transition-state theory on HSE06-D3(BJ)//r2SCAN+rVV10 with a ωB97M-V cluster correction gives the etch step (*O)3Si(NH2) + HF(g) → (*O)2SiF(NH2) + *OH (HF breaking the Si-O back bond) on low-cristobalite SiO2(101) carrying 4.9 single silanol (≡Si–OH) sites per nm² (periodic slab with a lateral area of 1.63 nm²) (remark: r2SCAN+rVV10 missed its lab check on barriers; a higher saddle may lie on the way) a log10 of the rate of crossing the barrier in s⁻¹ (from the gas at 1 Torr, per free site, 250 °C) of -5.1, a log10 of the rate of crossing the barrier in s⁻¹ (from the gas at 1 Torr, per free site, 600 °C) of -2.2, a log10 of the rate constant of crossing the barrier in s⁻¹ (from the adsorbed state, 25 °C) of -11.9, a log10 of the rate constant of crossing the barrier in s⁻¹ (from the adsorbed state, 250 °C) of -1.4 and a log10 of the rate constant of crossing the barrier in s⁻¹ (from the adsorbed state, 600 °C) of 4.2. transition-state theory on RPBE//r2SCAN+rVV10 gives the reaction Ge2H6(g) → Ge2H5* + H* (dissociative adsorption) at two bonded surface atoms (bare Si and bare Si) on otherwise hydrogen-terminated Si(110) surface (1.25 nm² slab cell) (remark: r2SCAN+rVV10 missed its lab check on barriers) a log10 of the rate of crossing the barrier in s⁻¹ (from the gas at 1 Torr, per free site, 400 °C) of -1.6, a log10 of the rate of crossing the barrier in s⁻¹ (from the gas at 1 Torr, per free site, 600 °C) of -0.8, a log10 of the rate of crossing the barrier in s⁻¹ (from the gas at 1 Torr, per free site, 800 °C) of -0.3 and a log10 of the rate of crossing the barrier in s⁻¹ (from the gas at 1 Torr, per free site, 1000 °C) of 0.1.